Calculations on hexagonal Ti6AgGe [P-6m2] with DFT (PBEsol) yield a shear modulus (Hill average) of 48.24 GPa, a Young's modulus (Hill average) of 129.0 GPa, an elastic constant C11 of 194.7 GPa, an elastic constant C12 of 116.0 GPa, an elastic constant C13 of 84.11 GPa and an elastic constant C33 of 233.9 GPa.

With HISS, we obtain for trigonal PdNi2InSb [P3m1] (remark: without LO-TO splitting) a highest zone-center phonon of 281 cm⁻¹.

Calculations on orthorhombic W2Ta [Cmcm] (keeping the W2Mo lattice) with DFT (PBEsol) (remark: without LO-TO splitting) yield a highest zone-center phonon of 233 cm⁻¹.

Calculations on Ta2Hf5 [I4/mmm] with hybrid DFT (HSE06) yield a lowest optical phonon at the zone centre (negative if imaginary) of 53.63 cm⁻¹.

Calculations on tetragonal GaAlP2 [P-4m2] (-1.5% uniaxial deformation along [100]) with PBEsol+D3(BJ) yield an energy relative to the unstrained cell of 1.908 meV/atom and a uniaxial stress, positive in tension of -1.996 GPa.

With PET-MAD-S 1.6 (machine-learned potential), we obtain for monoclinic GaAl2B2N5 [Cm] (+5.4% shear deformation between [001] and [010]) (remark: without LO-TO splitting) a highest zone-center phonon of 1020 cm⁻¹.

With r²SCAN0, we obtain for β-BeO (+4.5% biaxial strain in (110), no Poisson relaxation) a theoretical smallest direct gap of 9.404 eV. Experimentally, unstrained BeO (P63mc) has a band gap of 10.4 eV.

With PET-OMat-S+D3(BJ) (machine-learned potential), we obtain for CdHgS2 [C2] a volume of 22.3 Å³ per atom.

With hybrid DFT (HSE06), we obtain for monoclinic Be2Hg4TeSe5 [Cm] a lattice constant a of 7.229 Å, a lattice constant b of 12.36 Å, a lattice constant c of 6.828 Å, a density of 7.312 g/cm³, a mean distance to the nearest neighbour of 2.393 Å and a β of the conventional cell of 90.61 °.

Calculations on monoclinic CdZnSe2 [Cm] with DFT (r2SCAN) (remark: without LO-TO splitting) yield a highest zone-center phonon of 211 cm⁻¹.

Calculations on monoclinic Ba3In2As3P [C2] (pressurized to 3 GPa) with HISS yield a theoretical smallest direct gap of 1.790 eV.

With r²SCAN+SOC, we obtain for trigonal Ga2Al4AsSb5 [P3m1] a formation energy of -0.29 eV per atom.

Calculations on monoclinic Cu2CdGeSSe3 [Cm] (pressurized to 3 GPa) with PET-MAD-S 1.6 (machine-learned potential) (remark: without LO-TO splitting) yield a highest zone-center phonon of 348 cm⁻¹.

With SevenNet-l3i5 (machine-learned potential), we obtain for cubic TaCu3 [Pm-3m] a bulk modulus of 154 GPa.

Calculations on tetragonal NiCu2 [I4/mmm] (-0.8% uniaxial deformation along [110]) with MEAM (force field) (remark: without LO-TO splitting) yield a highest zone-center phonon of 242 cm⁻¹.

Calculations on Al5N4As [Imm2] with DFT (r2SCAN) (remark: without LO-TO splitting) yield a highest zone-center phonon of 759 cm⁻¹.

With DFT (PBEsol), we obtain for Al2B4N5As [R3] an electron effective mass of 1.17 electron masses.

With r²SCAN+rVV10, we obtain for hexagonal CoCN2 [P63/mmc] (biaxial ε_∥ = -2%, (0001) plane) a density of states within about 0.2 eV of the Fermi level of 0.320 states/eV per atom, an energy relative to the unstrained cell of 6.157 meV/atom and a mean in-plane stress, positive in tension of -5.667 GPa.

Calculations on monoclinic LuBiO4 [C2/c] with DFT (r2SCAN) yield a hole mass (harmonic mean over directions) of 2.967 m_e.

Calculations on trigonal WMoCuAl9 [P312] with DFT (r2SCAN) yield a lattice constant a of 4.862 Å, a lattice constant c of 8.711 Å, a density of 5.457 g/cm³ and a mean distance to the nearest neighbour of 2.682 Å.

Calculations on trigonal CsRbLiInH6 [P3m1] (biaxial ε_∥ = +1.6%, (0001) plane) with DFT (r2SCAN) yield a lowest optical phonon at the zone centre (negative if imaginary) of 42.09 cm⁻¹, a mean electronic relative permittivity of 3.233, a long-wavelength refractive index (mean over directions) of 1.798 and a birefringence (extraordinary less ordinary index) of 0.057.

Calculations on tetragonal Ga2Al3N5 [I4/mmm] (pressurized to 6 GPa) with LAK yield a volume of 8.6 Å³ per atom.

With hybrid DFT (HSE06), we obtain for trigonal Pd2Sn3 [P-3m1] a lowest optical phonon at the zone centre (negative if imaginary) of 44.80 cm⁻¹.

Calculations on tetragonal K2BeGeTe4 [I-4] (+3% biaxial strain in (001), no Poisson relaxation) with DFT (PBEsol) (remark: without LO-TO splitting) yield a highest zone-center phonon of 427 cm⁻¹.

With DFT (PBEsol), we obtain for rhombohedral Ba2RhCu2 [R-3m] a Drude plasma energy (mean over directions) of 2.954 eV, a Drude plasma energy (in the basal plane) of 2.726 eV, a Drude plasma energy (along c) of 3.363 eV, a resistivity times mean free path, ρλ (mean over directions) of 22.18 10⁻¹⁶ Ω m², a resistivity times mean free path, ρλ (in the basal plane) of 26.78 10⁻¹⁶ Ω m² and a resistivity times mean free path, ρλ (along c) of 16.52 10⁻¹⁶ Ω m².

Calculations on orthorhombic Nb3Ti2Mo [Amm2] with DFT (PBEsol) yield a bulk modulus of 166 GPa.

With DD-RSH-CAM, we obtain for monoclinic Sn2HfGeN4 [Cm] a theoretical smallest direct gap of 2.347 eV.

Calculations on CaIrO3-type MgGeO3 (+2% biaxial strain in (010), no Poisson relaxation) with SCAN yield an energy relative to the unstrained cell of 10.52 meV/atom and a mean in-plane stress, positive in tension of 9.583 GPa.

With DFT (r2SCAN), we obtain for tetragonal ReNCl4 [I4] (pressurized to 4 GPa) a theoretical smallest direct gap of 1.206 eV.

Calculations on LaScZn2 [Fm-3m] with DFT-LDA (remark: doubtful: the average over energy may be far from the value at the Fermi level itself, and can even change the other way) yield a density of states within about 0.2 eV of the Fermi level of 1.134 states/eV per atom.

Calculations on cubic PdTl2F6 [Fm-3m] (-2.25% uniaxial deformation along [110]) with PET-MAD-S 1.6 (machine-learned potential) yield an energy relative to the unstrained cell of 0.757 meV/atom and a uniaxial stress, positive in tension of -0.614 GPa.

With DFT (r2SCAN), we obtain for cubic MoMn2Al [Fm-3m] (biaxial ε_∥ = -4.5%, (001) plane) (remark: doubtful; without LO-TO splitting) a highest zone-center phonon of 333 cm⁻¹.